Within HSE06, GeSbAsO6 in P312, no. 149 is found to have a calculated band gap of 3.1 eV.
Within r2SCAN+rVV10, Eu2SnCl6 in P-3m1, no. 164 is found to have a quadrupole splitting of ¹¹⁹Sn of 0.04 mm/s.
NbFeAs in F-43m, no. 216 (temperature: 300) was studied in Boltzmann equation in PET-OMat, on a structure that the potential relaxed and DFT didn't, where its mean lattice thermal conductivity at 300 K by the Boltzmann equation in a learned potential equals 35.48 W/(m K), its lattice thermal conductivity in its best direction at 300 K by the Boltzmann equation in a learned potential equals 35.48 W/(m K), its lattice thermal conductivity in its worst direction at 300 K by the Boltzmann equation in a learned potential equals 35.48 W/(m K), its ratio of the best direction's lattice thermal conductivity to the worst's at 300 K by the Boltzmann equation in a learned potential equals 1.00, its mean lattice thermal conductivity with one isotope of each element at 300 K by the Boltzmann equation in a learned potential equals 35.61 W/(m K) and its mean width of the phonons, as a share of their frequency, at 300 K by the Boltzmann equation in a learned potential equals 0.4 %.
Within r2SCAN+D4, alpha-mercury(I) molybdate is found to have a barrier to sliding of 26.11 meV/Å² and a barrier to sliding, at the harder gap if there are two of 26.11 meV/Å².
BaZnO2 (barium zinc oxide) in P3_121, no. 152 was studied in at 0 K, r2SCAN, where its largest clamped Pockels coefficient r equals 4.16 pm/V, its clamped n³r in the best direction equals 31.5 pm/V and its largest clamped n³r over the permittivity along the field equals 2.39 pm/V.
Within r²SCAN, BaIn2P2 in P63/mmc is found to have a formation energy of -0.8 eV per atom.
Within r²SCAN, NbOCl3·H2O in P2_1/m, no. 11 is found to have an energy above competing phases of -14 meV/atom.
Li2BC in R3m, no. 160 (wavelength: 633, thickness: 10) was studied in PBE, from the optical spectrum, where its plasma energy of the free electrons equals 5.09 eV.
RbCu2S2 in Pnnm, no. 58 was studied in r2SCAN, from the optical spectrum, where its plasma energy of the free electrons equals 3.00 eV.
Within r²SCAN, SrZnH4 in I4_1/a, no. 88 is found to have a density of 3.50 g/cm³, an energy above competing phases of 40 meV/atom and a cohesive energy of 2.48 eV/atom.
Within r²SCAN, CsIO3 (caesium iodate) in R3m, no. 160 is found to have an electronic permittivity of 3.19, a lowest optical vibration at Γ of 78 cm⁻¹, a highest vibration at Γ, with the longitudinal shift of 807 cm⁻¹ and a mean frequency of the polar vibrations of 99 cm⁻¹.
Within HSE06, BaTeO3 (barium tellurite) in P2_1/m, no. 11 is found to have a formation energy of -1.9 eV per atom.
BaSrTi2O6 (BST 50/50) in Cm, no. 8 was studied in r²SCAN, where its magnetic moment equals 0.0 μB per atom.
Within r2SCAN+rVV10, Ge4Si in I4_1/a, no. 88 is found to have a magnetic moment of 0.0 μB per atom.
Within r2SCAN+rVV10, TlZnMoO4(OH) in Pna2_1, no. 33 is found to have a density of 5.76 g/cm³, an energy above competing phases of 46 meV/atom and a cohesive energy of 4.61 eV/atom.
Ag4SeS in P21/m was studied in HSE06, where its formation energy equals -0.2 eV per atom.
Zr3Sn in P6_3/mmc, no. 194 was studied in r²SCAN, where its formation energy equals -0.4 eV per atom.
Within r²SCAN, CsGaH4 in P213 is found to have a formation energy of -0.3 eV per atom.
Pd3CuH2 in R-3m, no. 166 was studied in r²SCAN, where its magnetic moment equals 0.0 μB per atom.
Within r2SCAN with spin-orbit coupling, Li2YSbS4 in C2, no. 5 is found to have a Rashba coefficient of the conduction edge in r2SCAN of 3.05 eV Å, a share of the conduction edge's spins on one axis in r2SCAN of 100 %, an overall share of the conduction edge's spins on one axis in r2SCAN of 100 % and a valley splitting of the valence edge in r2SCAN of 0.000 meV.
antiperovskite lithium oxide chloride (compare: mixture) was studied in BEEF-vdW against the same mixture, where its energy in BEEF-vdW above the mixture of its competing phases equals 20 meV per atom.
CdZnSi2As4 in I-4, no. 82 was studied in r²SCAN, where its electronic permittivity by r2SCAN equals 11.24.
InSiHS in P-3m1, no. 164 was studied in evGW0, where its calculated band gap equals 1.9 eV.
Within r²SCAN, NiSi6 in P-3m1 is found to have a volume of 17 Å³ per atom.
ScI2 (scandium(II) iodide) in P-3m1, no. 164 was studied in r2SCAN+rVV10, where its formation energy equals -1.3 eV per atom.
Within r2SCAN+rVV10, for the best-conducting or the mean polarisation, BaMg5In2Te in I4/mmm, no. 139 is found to have an energy of the lowest plasmon for the best-conducting or the mean polarisation of 11.18 eV.
Within r2SCAN+rVV10, Bi2O2Se in I4/mmm (remark: without LO-TO splitting) is found to have a highest zone-center phonon of 441 cm⁻¹.
Within r²SCAN, Na2CaHfO4 in C2, no. 5 is found to have a calculated least direct gap of 4.52 eV.
wurtzite zinc(II) sulfide was studied in r²SCAN, where its formation energy equals -1.0 eV per atom. In experiments on ZnS (phase not stated), the formation enthalpy is -206 kJ/mol (298 K).
LiBe2AlS4 in I-4, no. 82 was studied in time-dependent LDA, where its main peak of electron energy loss by TDDFT equals 19.4 eV.
LiCa2NTe in P4/mmm, no. 123 was studied in r²SCAN, where its calculated Kane energy of the transition across the least direct gap equals 0.48 eV.
Zr2O3(C4O4) in Cmmm was studied in r2SCAN+rVV10, where its density equals 2.94 g/cm³, its energy above competing phases equals 306 meV/atom and its cohesive energy equals 6.75 eV/atom.